Calculations on AsGeU (P4/nmm) with r2SCAN yield a density of 9.80 g/cm³, a cohesive energy of 4.73 eV/atom and a states at Fermi level of 0.851 per eV per atom.